Within r2SCAN meta-GGA, ScIrFeB2 in I-4m2 is found to have an average DOS within approximately ±0.2 eV of the Fermi level of 0.399 states/eV per atom, a spin polarization near E$_{F}$ of -10.92 % and a max. atomic spin moment m$_{s}$ of 2.319 μB.
Within r2SCAN meta-GGA, Ba$_{3}$Cd$_{2}$Pd$_{2}$ in Immm (on the lattice of Ba3Pd2Zn2) is found to have an average DOS within approximately ±0.2 eV of the Fermi level of 0.517 states/eV per atom.
Within optB88-vdW, CrMo$_{2}$N$_{4}$Ta in P-3m1 is found to have an average DOS within approximately ±0.2 eV of the Fermi level of 0.485 states/eV per atom.
Within r2SCAN meta-GGA, CuFO$_{2}$ in C222$_{1}$ is found to have an average DOS within approximately ±0.2 eV of the Fermi level of 0.148 states/eV per atom.
AgCoRu in Pmm2 was studied in DFT (PBEsol), where its average DOS within approximately ±0.2 eV of the Fermi level equals 1.310 states/eV per atom, its spin polarization near E$_{F}$ equals -48.91 % and its max. atomic spin moment m$_{s}$ equals 1.765 μB.
Within LDA+SOC, CoP$_{2}$U in P4/nmm (+2% uniaxial strain along [001]) is found to have an average DOS within approximately ±0.2 eV of the Fermi level of 1.835 states/eV per atom, a max. atomic spin moment m$_{s}$ of 0.924 μB and a maximum absolute local orbital moment of 1.233 μB.
CdCu$_{4}$S$_{5}$ in I-4 was studied in optB86b-vdW, where its average DOS within approximately ±0.2 eV of the Fermi level equals 0.737 states/eV per atom.
Ag$_{2}$SbSe$_{4}$Sn in P2/m was studied in r2SCAN+D3(BJ), where its average DOS within approximately ±0.2 eV of the Fermi level equals 0.210 states/eV per atom.
LiP$_{2}$Pd$_{2}$Sm in P-3m1 (-2.4% uniaxial strain along [1-100]) was studied in DFT (PBEsol), where its average DOS within approximately ±0.2 eV of the Fermi level equals 1.665 states/eV per atom, its spin polarization near E$_{F}$ equals 71.01 %, its max. atomic spin moment m$_{s}$ equals 5.312 μB, its strain energy equals 3.759 meV/atom and its σ (uniaxial, tension positive) equals -3.122 GPa.
Within r2SCAN meta-GGA, Ni$_{5}$Si in Cmmm (-0.8% biaxial strain in the (001) plane) is found to have an average DOS within approximately ±0.2 eV of the Fermi level of 0.826 states/eV per atom, a spin polarization near E$_{F}$ of -51.74 % and a max. atomic spin moment m$_{s}$ of 0.391 μB.
Within WC, epsilon-NTi$_{2}$ is found to have an average DOS within approximately ±0.2 eV of the Fermi level of 0.496 states/eV per atom.
Ta3NbW2Ag2 in Pmm2 (at 3 GPa) was studied in optB88-vdW, where its average DOS within approximately ±0.2 eV of the Fermi level equals 0.840 states/eV per atom.